Computed values

formula, space group, system, functional, remark, result
Cd4S2SeTe, Pmm2, at 1.5 GPa, rev-vdW-DF2, -, volume 23.7 Å³ per atom
HgZnMg2STe3, Pmm2, "(001) biaxial strain, ε = +0.5%", PBEsol, -, calculated band gap 0.55 eV
Bi2Ag3AsS6, P-3m1, -, PET-OMat-S (machine-learned potential), without LO-TO splitting, highest zone-center phonon frequency 249 cm⁻¹
LiBaF3, Pm-3m, -, PET-MAD-S 1.6 (machine-learned potential), -, volume 12.6 Å³ per atom